Simulation summary

Within r2SCAN shifted to the HSE06 gap, Ag$_4$TeO$_5$ (space group C2/c, No. 15) is found to have a long-wavelength refractive index of 2.42, an electronic contribution to the dielectric constant of 5.85, an index of refraction at 589 nm of 2.44, a long-wavelength Δn of 0.068, a birefringence value (Δn) at λ = 589 nm of 0.059 and a direct absorption onset at α = 1 μm⁻¹ of 1.18 eV.
Within r2SCAN shifted to the HSE06 gap, MgGa$_2$TeS$_6$ (space group C2/c, No. 15) is found to have a long-wavelength refractive index of 2.77, an electronic contribution to the dielectric constant of 7.67, an index of refraction at 589 nm of 3.13, a long-wavelength Δn of 0.163, a birefringence value (Δn) at λ = 589 nm of 0.215 and a direct absorption onset at α = 1 μm⁻¹ of 2.40 eV.